r²SCAN run on monoclinic F5KLiTm [P21/c] finished: average K Bader charge = 0.89 e, average Li Bader charge = 0.91 e, average Tm Bader charge = 2.37 e, average F Bader charge = -0.84 e
r2SCAN+rVV10 run on tetragonal CaSbZr [P4/nmm] finished: average Ca Bader charge = 1.35 e, average Zr Bader charge = 0.57 e, average Sb Bader charge = -1.92 e